Computed values

Calculations on O substituting for N (O_N) (site 1 of 5) in Al3Ga3N5P (space group Cm, monoclinic) (1 in 15) with r2SCAN+D3(BJ)-ATM (remark: doubtful: the cell isn't fully relaxed) yield a ΔE_sub of -0.72 eV.

With DFT (PBEsol), we obtain for a neutral Rh-on-Zn antisite in Rh4CuZnGa2 (space group P4/mmm) (32-atom cell, from the pure elements) a formation energy of 1.78 eV.

Calculations on Ni5Pt6Si (space group C2/m, monoclinic) with r2SCAN meta-GGA (remark: doubtful: the run may have ended in a false, metastable or unconverged electronic or spin state) yield a lattice parameter along the a axis of 3.865 Å, a b-axis length of 11.60 Å and a c-axis length of 7.033 Å.

With rVV10, we obtain for a neutral Nb vacancy in HfNbTe4 (space group P-3m1) (24-atom cell) a density of electronic states g(E) within roughly 0.4 eV on either side of the Fermi level of 0.506 states/eV per atom.

Calculations on Al4IIn4S7 (space group Cm, monoclinic) (far pair) with PET-MAD-S 1.6 (machine-learned potential) yield a defect–defect interaction energy (negative if attractive) of 0.213 eV.

Calculations on AsMgPSi (space group I212121, orthorhombic) with GLLB-SC yield a calculated bandgap energy of 2.33 eV.

Calculations on a neutral Se-site vacancy (V_Se) (next to 3 Cu and 1 Ti) in Cu6GeSe8Ti (space group I-4m2, tetragonal) (32-atom cell, from the pure elements) with DFT (PBEsol) yield a formation energy of 2.19 eV.

With r2SCAN meta-GGA, we obtain for the (10-10) surface of Ca2Cu3Zn (space group P63/mmc) (4.6 Å film) a specific surface energy of 0.72 J m-2.

With DFT (PBEsol), we obtain for a neutral Mn-on-Ge antisite in Mn6BGe2 (space group P31m) (27-atom cell, from the pure elements) (remark: doubtful) a formation energy of 0.90 eV.

Calculations on the (010) surface of TiRu3P2 (space group Pmc21) (13.6 Å film) with r2SCAN+D3(BJ)-ATM yield a vacuum work function of 3.98 eV.

Calculations on Rb2S2Se2SrZn2 (space group Cm, monoclinic) with r2SCAN meta-GGA yield a calculated bandgap energy of 2.27 eV.

With HSE06 hybrid DFT, we obtain for the (11-20) surface of PtPdNi2 (space group R3m) (8.0 Å film) a net magnetization of 0.68 Bohr magnetons per atom.